Simulation summary

Compound, Case, Method, Remark, Result
a-In–Ga–Zn–O with cation ratio In:Ga:Zn = 3:2:1, "O atom (bonded to 3 In and 1 Ga; 3.66 Å from the defect) at an O vacancy (charge +2; the missing O was bonded to 4 In; nearest metals In at 2.4 Å, In at 2.4 Å, In at 2.6 Å, In at 2.7 Å and Ga at 3.3 Å)", HSE06 on r2SCAN geometries, such values missed their lab check; a learned potential made the glass; includes a lasting rearrangement of the glass, ¹⁷O NMR quadrupolar coupling parameter C_Q -2.67 MHz
amorphous In-Ga-O with In:Ga = 1:5, "O atom (bonded to 1 In and 2 Ga; 3.39 Å from the defect) at an O vacancy holding one H (charge +1; as H on metal; the missing O was bonded to 4 Ga; nearest metals Ga at 1.9 Å, Ga at 2.1 Å, Ga at 2.5 Å, Ga at 2.7 Å and Ga at 3.0 Å)", DFT (r2SCAN), such values missed their lab check; a learned potential made the glass; the structure isn't a minimum in HSE06; includes a lasting rearrangement of the glass, ¹⁷O NMR quadrupolar coupling parameter C_Q 5.55 MHz; EFG asymmetry parameter η 0.34
amorphous Ga-Zn-O with Ga:Zn = 5:1, "O atom (neighbours Ga at 1.90 Å (which has 4 O), Ga at 1.94 Å (4 O), Zn at 2.00 Å (4 O), Zn at 2.22 Å (4 O); 2.38 Å from the defect) at an O vacancy with one H 2.4 Å away (charge -1; as H on metal; the missing O was bonded to 3 Ga; the metals nearest to the vacant site are Ga at 1.5 Å, Ga at 1.7 Å, Ga at 2.1 Å, Ga at 3.1 Å and Zn at 3.4 Å)", HSE06 on r2SCAN geometries, such values missed their lab check; a learned potential made the glass; metals trap two of the electrons, ¹⁷O NMR quadrupolar coupling parameter C_Q 3.77 MHz; EFG asymmetry parameter η 0.51
amorphous In-Ga-Zn oxide (In:Ga:Zn = 1:3:6), "O atom (bonded to 1 In, 1 Ga and 2 Zn; 3.80 Å from the defect) at an O vacancy with one H 2.9 Å away (charge -1; as H on metal; the missing O was bonded to 1 Ga and 2 Zn; the metals nearest to the vacant site are Ga at 1.5 Å, Zn at 1.7 Å, Zn at 1.8 Å, Zn at 2.7 Å and Ga at 3.3 Å)", DFT (r2SCAN), "such values missed their lab check; a learned potential made the glass; metals trap two of the electrons, and in HSE06 such forms are almost never as stable as charge +1; the sign means little, as η is near 1", ¹⁷O NMR quadrupolar coupling parameter C_Q 2.83 MHz; EFG asymmetry parameter η 0.95
amorphous Ga-Zn-O with Ga:Zn = 2:1, "O atom (bonded to 2 Ga and 1 Zn at 1.83 to 1.95 Å) (the 3rd highest in coupling of 4 such), defect-free quenched configuration #6", r2SCAN with semicore states, such values missed their lab check; a learned potential made the glass, ¹⁷O NMR quadrupolar coupling parameter C_Q 5.27 MHz
amorphous Ga-Zn-O with Ga:Zn = 1:1, "O atom (bonded to 1 Ga and 2 Zn at 1.80 to 1.93 Å), defect-free quenched configuration #5", r2SCAN with semicore states, such values missed their lab check; a learned potential made the glass, ¹⁷O NMR quadrupolar coupling parameter C_Q 5.47 MHz
amorphous In-Ga oxide (In:Ga = 2:1), "O atom (bonded to 3 In at 2.05 to 2.14 Å), defect-free, quenched sample 7", r2SCAN with semicore states, such values missed their lab check; a learned potential made the glass, ¹⁷O NMR quadrupolar coupling parameter C_Q 4.77 MHz
a-In–Ga–Zn–O with cation ratio In:Ga:Zn = 1:4:1, "O atom (bonded to 1 In, 1 Ga and 1 Zn at 1.83 to 2.15 Å), defect-free quenched configuration #8", r2SCAN with semicore states, such values missed their lab check; a learned potential made the glass, ¹⁷O NMR quadrupolar coupling parameter C_Q 5.03 MHz